{"formula": "Mo₄Cr₉", "sg": "R3̄m", "xc": "HSEsol", "theoretical band gap [eV]": 0.00}
{"formula": "YAsO₄", "sg": "P6₂22", "xc": "DFT (PBEsol)", "average electron effective mass [mₑ]": 0.74}
{"formula": "β-Al2TiO5", "sg": "Cmcm", "case": "Se substituting for Al, 1 in 12", "xc": "DFT (r2SCAN)", "energy of substitution [eV]": 9.76}
{"formula": "LaInPo₂", "sg": "Amm2", "case": "neutral In_La center, pure-element reservoirs, 24-atom supercell", "xc": "DFT (r2SCAN)", "ΔEf [eV]": 4.02}
{"formula": "hexagonal FeGe", "xc": "PBEsol+SOC", "magnetic moment [μB/atom]": 0.64, "expt.": "FeGe (B20, P213): saturation moment per atom 0.5 μB (bulk, field-saturated helimagnet)"}
{"formula": "Ba₂Zn₃In₄Sn", "sg": "P4̄m2", "case": "neutral V_Zn center (5-fold site), pure-element reservoirs, 30-atom supercell", "xc": "DFT (PBEsol)", "ΔEf [eV]": 0.32}
{"formula": "Ba3CaSe4", "sg": "P4/mmm", "case": "neutral Ca vacancy, 32-atom cell, from the pure elements", "xc": "DFT (PBEsol)", "ΔEf [eV]": 6.18}
{"formula": "(010)-oriented Rh₅Sn surface", "sg": "C2/m", "case": "3.9 Å thick layer", "xc": "DFT (PBEsol)", "E_vac − EF [eV]": 5.05}
{"formula": "langasite Ba₃Fe₃Si₂TaO₁₄", "case": "neutral Siᵢ center, 46-site supercell", "xc": "DFT (PBEsol)", "remark": "not the ground state; doubtful", "theoretical largest energy gap near the Fermi level [eV]": 0.476}
{"formula": "HfTiMo₂W₂O₁₈", "sg": "I4mm", "xc": "HISS", "spin polarisation near the Fermi level [%]": -97.33}
{"formula": "AuCu₂Sn₃", "sg": "P6₃/mmc", "case": "neutral V_Au center, 36-site supercell", "xc": "hybrid DFT (HSE06)", "D(E) averaged from about 0.4 eV below to about 0.4 eV above EF [states/eV per atom]": 0.276}
{"formula": "RuIr₃", "sg": "P6̄m2", "case": "Pt_Ir center (next to 12 Ir), site fraction 1/27", "xc": "TASK", "D(E) averaged from about 0.4 eV below to about 0.4 eV above EF [states/eV per atom]": 0.973}
{"formula": "RbK2IrH6", "sg": "Fm-3m", "case": "neutral H vacancy, 30-atom cell", "xc": "mBJ", "net spin magnetisation per cell [μB]": 1, "largest local magnetic moment (spin contribution) [μB]": 0.318}
{"formula": "Ba₃PbSn₂O₉", "sg": "P3̄m1", "case": "neutral V_Ba center (site 2 of 2), 30-site supercell", "xc": "DFT (PBEsol)", "D(E) averaged from about 0.4 eV below to about 0.4 eV above EF [states/eV per atom]": 0.619}
{"formula": "(110)-oriented SrScCuSeTe₂ surface", "sg": "Cmcm", "case": "7.9 Å thick layer", "xc": "TM", "remark": "doubtful: it includes the strain energy of another functional's geometry", "E_surf [J m⁻²]": 0.62}
{"formula": "Zr₅In₃", "sg": "P6₃/mcm", "case": "neutral Oᵢ center, 32-atom supercell, In-rich conditions", "xc": "TPSS", "remark": "doubtful: it includes the strain energy of another functional's geometry", "ΔEf [eV]": -5.81}
{"formula": "(112̄0)-oriented HgZn₂Se₂Te surface", "sg": "P3m1", "case": "4.2 Å thick layer", "xc": "hybrid DFT (HSE06)", "theoretical band gap [eV]": 2.69}
{"formula": "(100)-oriented MgCdZn₄O₆ surface", "sg": "C2/m", "case": "13.0 Å thick layer", "xc": "hybrid DFT (HSE06)", "theoretical band gap [eV]": 2.31}
{"formula": "(110)-oriented BeCdSe₂ surface", "sg": "I4̄2d", "case": "6.0 Å thick layer", "xc": "hybrid DFT (HSE06)", "E_vac − E_CBM [eV]": 3.37}
{"formula": "(112̄0)-oriented BaGaAl surface", "sg": "P6̄m2", "case": "8.9 Å thick layer", "xc": "DFT (r2SCAN)", "mean nearest-neighbour distance [Å]": 2.836, "slab thickness between the outermost nuclei [Å]": 7.017, "minimum interatomic distance [Å]": 2.454}
{"formula": "Nb3Ir4Zn", "sg": "P4/mmm", "case": "(110) surface, 8.1 Å film", "xc": "DFT (PBEsol)", "E_surf [J m⁻²]": 2.83}
{"formula": "PdPtGe", "sg": "P4/nmm", "case": "(100) surface, 5.7 Å film", "xc": "r2SCAN+SOC", "E_surf [J m⁻²]": 1.39}
{"formula": "La₄Bi₃Te", "sg": "I4/mmm", "xc": "mBEEF", "remark": "doubtful: it includes the strain energy of another functional's geometry", "enthalpy of formation [eV atom⁻¹]": -1.35}
{"formula": "(010)-oriented Ta₂Rh₃ surface", "sg": "Fdd2", "case": "13.1 Å thick layer", "xc": "r2SCAN+SOC", "D(E) averaged from about 0.2 eV below to about 0.2 eV above EF [states/eV per atom]": 0.842}
{"formula": "(110)-oriented Co₂AlSi surface", "sg": "P4/mmm", "case": "11.4 Å thick layer", "xc": "DFT (r2SCAN)", "E_vac − EF [eV]": 4.95}
{"formula": "ScNi2B2C", "sg": "I4/mmm", "case": "(100) surface, 8.4 Å film", "xc": "DFT (PBEsol)", "theoretical band gap [eV]": 0.00, "expt.": "bulk ScNi2B2C (I4/mmm): band gap 0 eV (a metal, no gap)"}
{"formula": "Ti₂NbWCo₂", "sg": "I4/mmm", "xc": "SevenNet-0 (machine-learned potential)", "maximum zone-centre vibrational frequency of the computational cell [cm⁻¹]": 200.6, "Ti₃WCo₂–Nb₃WCo₂ mixing energy (P4/mmm endmembers as reference) [meV per atom]": -0.436}
{"formula": "PdNiGe", "sg": "P-62m", "case": "(10-10) surface, 5.4 Å film", "xc": "HSE12s", "theoretical band gap [eV]": 0.00}
{"formula": "Sn7Ge2Si7", "sg": "P2", "case": "neutral Sn vacancy (site 1 of 5), 32-atom cell, from the pure elements", "xc": "hybrid DFT (HSE06)", "remark": "doubtful: it includes the strain energy of another functional's geometry", "ΔEf [eV]": 2.35}
{"formula": "(001)-oriented YAl surface", "sg": "Cmcm", "case": "11.0 Å thick layer", "xc": "hybrid DFT (HSE06)", "E_vac − EF [eV]": 3.48}
{"formula": "Hf2Nb2CN2", "sg": "Imm2", "case": "(100) surface, 11.0 Å film", "xc": "PET-MAD-S 1.6 (machine-learned potential)", "E_surf [J m⁻²]": 1.80}
{"formula": "Zr₆GaBi₂", "sg": "P6̄2m", "case": "neutral Zr_Bi center, 27-site supercell", "xc": "DFT (PBEsol)", "D(E) averaged from about 0.4 eV below to about 0.4 eV above EF [states/eV per atom]": 0.744}